## low-density amorphous structure of InGaZnO4 at 5.24 grams per cubic centimetre, Ga atom (neighbours O at 1.81, 1.84 and 1.92 Å; nearest metal In at 2.99 Å; 1.82 Å from the defect) with the most spin in its sphere at an O vacancy (charge +1; the missing O was bonded to 2 Ga and 1 Zn; nearest metals Ga at 1.8 Å, Ga at 1.8 Å, Zn at 2.2 Å, Ga at 3.2 Å and In at 3.4 Å)
HSE06 on r²SCAN geometries results
remark: not checked against measurements; a learned potential made the glass; this method's Ga and In couplings were 30 to 70% too small in two measured radicals; the isotropic part lacks core polarization; this form is never the stable one in HSE06
isotropic ⁶⁹Ga hyperfine coupling: 1242 MHz
principal ⁶⁹Ga hyperfine value (smallest in size): 1185 MHz
principal ⁶⁹Ga hyperfine value (middle in size): 1190 MHz
principal ⁶⁹Ga hyperfine value (largest in size): 1352 MHz

## amorphous Ga2O3, Ga atom (neighbours O at 1.86, 1.87, 1.88 and 1.88 Å; nearest metal Ga at 3.18 Å; 4.46 Å from the defect) at an O vacancy (charge +1; the missing O was bonded to 3 Ga; nearest metals Ga at 1.7 Å, Ga at 2.0 Å, Ga at 2.8 Å, Ga at 3.1 Å and Ga at 3.4 Å)
r2SCAN results
remark: not checked against measurements; a learned potential made the glass; it may ionize in a larger cell; this method's Ga and In couplings were 30 to 70% too small in two measured radicals; the isotropic part lacks core polarization; this form is never the stable one in HSE06
isotropic ⁶⁹Ga hyperfine coupling: 131 MHz
principal ⁶⁹Ga hyperfine value (smallest in size): 129 MHz
principal ⁶⁹Ga hyperfine value (middle in size): 129 MHz
principal ⁶⁹Ga hyperfine value (largest in size): 134 MHz

## amorphous Ga-Zn-O with Ga:Zn = 1:1, Ga atom (neighbours O at 1.84, 1.85 and 1.87 Å; nearest metal Zn at 2.58 Å; 1.48 Å from the defect) with the most spin in its sphere at an O vacancy (charge +1; the missing O was bonded to 2 Ga and 1 Zn; nearest metals Ga at 1.5 Å, Ga at 2.0 Å, Zn at 2.1 Å, Ga at 3.3 Å and Ga at 3.4 Å)
r2SCAN results
remark: not checked against measurements; a learned potential made the glass; this method's Ga and In couplings were 30 to 70% too small in two measured radicals; the isotropic part lacks core polarization; this form is never the stable one in HSE06
isotropic ⁶⁹Ga hyperfine coupling: 1373 MHz
principal ⁶⁹Ga hyperfine value (smallest in size): 1296 MHz
principal ⁶⁹Ga hyperfine value (middle in size): 1300 MHz
principal ⁶⁹Ga hyperfine value (largest in size): 1523 MHz

## amorphous In-Ga-O with In:Ga = 1:5, Ga atom (neighbours O at 1.85, 1.90, 1.99, 2.04 and 2.29 Å; H at 1.84 Å; nearest metal Ga at 2.77 Å; 1.84 Å from the defect) with the most spin in its sphere at an O vacancy holding two H (charge +1; as H2; the missing O was bonded to 3 Ga; nearest metals Ga at 2.2 Å, Ga at 2.2 Å, Ga at 2.5 Å, In at 3.5 Å and Ga at 3.7 Å)
HSE06 on r²SCAN geometries results
remark: not checked against measurements; a learned potential made the glass; it may ionize in a larger cell; this method's Ga and In couplings were 30 to 70% too small in two measured radicals; the isotropic part lacks core polarization; this form is never the stable one in HSE06
isotropic ⁶⁹Ga hyperfine coupling: 1309 MHz
principal ⁶⁹Ga hyperfine value (smallest in size): 1263 MHz
principal ⁶⁹Ga hyperfine value (middle in size): 1269 MHz
principal ⁶⁹Ga hyperfine value (largest in size): 1396 MHz

## amorphous Ga-Zn-O with Ga:Zn = 5:1, Ga atom (neighbours O at 1.82, 1.83, 1.86 and 1.89 Å; nearest metal Ga at 2.90 Å; 4.24 Å from the defect) at an O vacancy holding one H (charge 0; as H on metal; the missing O was bonded to 2 Ga and 1 Zn; nearest metals Ga at 1.7 Å, Ga at 1.8 Å, Zn at 2.4 Å, Ga at 2.9 Å and Ga at 3.1 Å)
LAK on r²SCAN geometries results
remark: not checked against measurements; a learned potential made the glass; the isotropic part lacks core polarization; this form is never the stable one in HSE06
isotropic ⁶⁹Ga hyperfine coupling: 20.8 MHz
principal ⁶⁹Ga hyperfine value (smallest in size): 18.7 MHz
principal ⁶⁹Ga hyperfine value (middle in size): 19.2 MHz
principal ⁶⁹Ga hyperfine value (largest in size): 24.5 MHz

## amorphous In-Ga-Zn oxide (In:Ga:Zn = 1:4:1), Ga atom (neighbours O at 1.78, 1.81 and 1.87 Å; nearest metal Ga at 2.90 Å; 1.55 Å from the defect) at an O vacancy (charge +1; the missing O was bonded to 1 In and 2 Ga; nearest metals Ga at 1.5 Å, Ga at 1.8 Å, In at 2.2 Å, Ga at 3.4 Å and In at 3.4 Å)
r2SCAN results
remark: not checked against measurements; a learned potential made the glass; this method's Ga and In couplings were 30 to 70% too small in two measured radicals; the isotropic part lacks core polarization; this form is never the stable one in HSE06
isotropic ⁶⁹Ga hyperfine coupling: 784 MHz
principal ⁶⁹Ga hyperfine value (smallest in size): 727 MHz
principal ⁶⁹Ga hyperfine value (middle in size): 735 MHz
principal ⁶⁹Ga hyperfine value (largest in size): 891 MHz

## amorphous Ga-Zn-O with Ga:Zn = 1:5, Ga atom (neighbours O at 1.78, 1.89, 1.89 and 1.90 Å; nearest metal Zn at 2.79 Å; 4.5 Å from the defect) at an O vacancy holding one H (charge 0; as H on metal; the missing O was bonded to 5 Zn; nearest metals Zn at 2.0 Å, Zn at 2.2 Å, Zn at 2.2 Å, Zn at 2.4 Å and Zn at 2.4 Å)
LAK on r²SCAN geometries results
remark: not checked against measurements; a learned potential made the glass; it may ionize in a larger cell; the isotropic part lacks core polarization; this form is never the stable one in HSE06
isotropic ⁶⁹Ga hyperfine coupling: 146 MHz
principal ⁶⁹Ga hyperfine value (smallest in size): 142 MHz
principal ⁶⁹Ga hyperfine value (middle in size): 142 MHz
principal ⁶⁹Ga hyperfine value (largest in size): 155 MHz

## amorphous In-Ga-Zn oxide (In:Ga:Zn = 1:3:6), Ga atom (neighbours O at 1.83, 1.87, 1.91 and 1.97 Å; nearest metal Zn at 3.14 Å; 4.42 Å from the defect) at an O vacancy (charge +1; the missing O was bonded to 2 Ga and 1 Zn; nearest metals Ga at 1.7 Å, Ga at 1.7 Å, Zn at 2.0 Å, Zn at 3.1 Å and Zn at 3.5 Å)
LAK on r²SCAN geometries results
remark: not checked against measurements; a learned potential made the glass; the isotropic part lacks core polarization; this form is never the stable one in HSE06
isotropic ⁶⁹Ga hyperfine coupling: 144 MHz
principal ⁶⁹Ga hyperfine value (smallest in size): 139 MHz
principal ⁶⁹Ga hyperfine value (middle in size): 139 MHz
principal ⁶⁹Ga hyperfine value (largest in size): 154 MHz

## amorphous Ga-Zn-O with Ga:Zn = 2:1, Ga atom (neighbours O at 1.80, 1.81, 1.83 and 1.89 Å; nearest metal Zn at 3.00 Å; 4.66 Å from the defect) at an O vacancy holding one H (charge 0; as H on metal; the missing O was bonded to 3 Ga; nearest metals Ga at 1.6 Å, Ga at 2.1 Å, Ga at 2.1 Å, Zn at 3.4 Å and Ga at 3.5 Å)
LAK on r²SCAN geometries results
remark: not checked against measurements; a learned potential made the glass; the isotropic part lacks core polarization; this form is never the stable one in HSE06
isotropic ⁶⁹Ga hyperfine coupling: 53.3 MHz
principal ⁶⁹Ga hyperfine value (smallest in size): 49.3 MHz
principal ⁶⁹Ga hyperfine value (middle in size): 49.7 MHz
principal ⁶⁹Ga hyperfine value (largest in size): 60.8 MHz

## amorphous In-Ga-Zn oxide (In:Ga:Zn = 1:1:2), Ga atom (neighbours O at 1.88, 1.89, 1.91 and 2.00 Å; nearest metal Zn at 2.77 Å; 1.77 Å from the defect) with the most spin in its sphere at an O vacancy (charge +1; the missing O was bonded to 2 In and 1 Ga; nearest metals Ga at 1.8 Å, In at 2.2 Å, In at 2.2 Å, Ga at 3.3 Å and Ga at 3.5 Å)
r2SCAN results
remark: not checked against measurements; a learned potential made the glass; it may ionize in a larger cell; this method's Ga and In couplings were 30 to 70% too small in two measured radicals; the isotropic part lacks core polarization; this form is never the stable one in HSE06
isotropic ⁶⁹Ga hyperfine coupling: 725 MHz
principal ⁶⁹Ga hyperfine value (smallest in size): 690 MHz
principal ⁶⁹Ga hyperfine value (middle in size): 691 MHz
principal ⁶⁹Ga hyperfine value (largest in size): 792 MHz

## amorphous multicomponent oxide with In, Ga and Zn cations in a mole ratio of 1:3:2, Ga atom (neighbours O at 1.86, 1.86 and 1.88 Å; nearest metal Zn at 3.05 Å; 1.71 Å from the defect) with the most spin in its sphere at an O vacancy (charge +1; the missing O was bonded to 1 In, 1 Ga and 1 Zn; nearest metals Ga at 1.7 Å, Zn at 2.0 Å, In at 2.5 Å, Ga at 3.1 Å and In at 3.4 Å)
r2SCAN results
remark: not checked against measurements; a learned potential made the glass; this method's Ga and In couplings were 30 to 70% too small in two measured radicals; the isotropic part lacks core polarization; this form is never the stable one in HSE06
isotropic ⁶⁹Ga hyperfine coupling: 1526 MHz
principal ⁶⁹Ga hyperfine value (smallest in size): 1464 MHz
principal ⁶⁹Ga hyperfine value (middle in size): 1465 MHz
principal ⁶⁹Ga hyperfine value (largest in size): 1649 MHz

## amorphous multicomponent oxide with In, Ga and Zn cations in a mole ratio of 5:1:6, Ga atom (neighbours O at 1.80, 1.85, 1.91 and 1.93 Å; nearest metal In at 3.02 Å; 1.91 Å from the defect) at an O vacancy (charge +1; the missing O was bonded to 1 In, 1 Ga and 2 Zn; nearest metals Ga at 1.9 Å, In at 2.0 Å, Zn at 2.0 Å, Zn at 2.8 Å and Zn at 2.9 Å)
LAK on r²SCAN geometries results
remark: not checked against measurements; a learned potential made the glass; it may ionize in a larger cell; the isotropic part lacks core polarization; this form is never the stable one in HSE06
isotropic ⁶⁹Ga hyperfine coupling: 115 MHz
principal ⁶⁹Ga hyperfine value (smallest in size): 98.0 MHz
principal ⁶⁹Ga hyperfine value (middle in size): 100 MHz
principal ⁶⁹Ga hyperfine value (largest in size): 147 MHz